{"formula": "one antimony atom on free-standing monolayer 1H-MoSe2 with one molybdenum vacancy", "xc": "r2SCAN+rVV10", "remark": "not checked against measurements; the top is a crossing of two electronic states; assumes that the spin changes freely; leaving the opening costs more", "out-of-plane migration barrier through the layer, starting at the deepest site [eV]": 2.45}
{"formula": "amorphous Ga-Zn-O with Ga:Zn = 1:5", "case": "Ga atom (neighbours O at 1.83, 1.83 and 1.87 Å; nearest metal Zn at 2.80 Å; 1.69 Å from the defect) with the most spin in its sphere at an O vacancy (charge +1; the missing O was bonded to 1 Ga and 3 Zn; nearest metals Ga at 1.7 Å, Zn at 1.8 Å, Zn at 2.8 Å, Zn at 2.8 Å and Zn at 3.1 Å)", "xc": "LAK on r2SCAN geometries", "remark": "a learned potential made the glass; this form is never the stable one in HSE06", "s-projected atomic spin population (PAW sphere) [electrons]": 0.074, "p spin population ρ_p inside the atom's PAW sphere [electrons]": 0.096, "local d spin magnetization in the PAW sphere [electrons]": 0.012}